polar o-ZrO₂ with 3.12% of the cations replaced by Ge, zero external stress, one special quasi-random Zr₃₁GeO₆₄ cell, domain-wall-free switching with interchange of the spacer and polar layers
functional: r2SCAN+rVV10
mean displacement of the anion sublattice relative to the cation sublattice: 0.529 Å
effective charge per anion over the polarization reversal path: -1.96 e

a-In–Ga–Zn–O with cation ratio In:Ga:Zn = 4:1:1, In atom (bonded to 5 O; 2.62 Å from the defect) at interstitial H (charge +1; as a hydroxyl; nearest metals Zn at 2.4 Å, In at 2.5 Å, In at 2.6 Å, In at 2.7 Å and In at 2.7 Å)
functional: r2SCAN meta-GGA
remark: not checked against measurements; a learned potential made the glass; without the cell's charged background, about 0.2 eV higher per unit of positive charge; with the core hole its sign may differ
initial-state In 1s core-level binding energy shift relative to the In average in the defect-free film: 0.11 eV
change in the atom's initial-state In 1s binding energy on introducing the defect: 0.13 eV

cleavage of the SbCl₃–Cl bond in gas-phase SbCl₄
functional: CCSD(T)//ωB97X-D3(BJ)
remark: not checked against measurements
energy required to break the bond at T = 0 K: 0.83 eV

the gas-phase dissociative ionization e⁻ + CrO2(OH) → CrO(OH)⁺ + O + 2 e⁻
functional: PBE0-D3(BJ)//ωB97X-D3(BJ)
remark: not checked against measurements; the double hybrid and the other functionals disagree
0 K thermochemical threshold energy: 13.15 eV

hydroxylated α-Al2O3(0001), with 15.3 bridging OH per nm², reaction O-H* + HfCl4 → O-HfCl3* + HCl (first ligand exchange), 1.37 nm² cell
functional: ωB97M-V//r2SCAN+rVV10
remark: r2SCAN+rVV10 missed its lab check on barriers
Ea from the adsorbed state: 1.20 eV
saddle-point energy relative to the separated reactants: -1.65 eV

low-density non-crystalline InGaZnO₄ (mass density 5.24 g/cm³), O atom (bonded to 1 Ga and 2 Zn; 2.76 Å from the defect) at an O vacancy (charge +2; the missing O was bonded to 1 In and 3 Zn; nearest metals In at 2.2 Å, Zn at 2.3 Å, Zn at 2.4 Å, Zn at 2.5 Å and Ga at 3.6 Å)
functional: r2SCAN meta-GGA
remark: not checked against measurements; a learned potential made the glass; includes a lasting rearrangement of the glass; without the cell's charged background, about 0.2 eV higher per unit of positive charge; with the core hole its sign may differ
initial-state O 1s core-level binding energy shift relative to the O average in the defect-free film: 0.39 eV
change in the atom's initial-state O 1s binding energy on introducing the defect: 0.55 eV

amorphous In-Ga-Zn oxide (In:Ga:Zn = 3:1:1), In atom (bonded to 5 O at 2.10 to 2.27 Å), defect-free, quenched sample 3
functional: HSE06 on r2SCAN geometries
remark: such values missed their lab check, which had only other elements; a learned potential made the glass
indium-115 quadrupolar coupling C_Q: 195 MHz

one Cu atom on free-standing monolayer 1H-WS2 with one W vacancy, where it lands, in a periodic sheet of 80 atoms
functional: HSE06+rVV10 on r2SCAN+rVV10 geometries
HOMO energy relative to the vacuum level on the atom's side: -5.71 eV
LUMO level, with the atom-side vacuum level as zero: -4.93 eV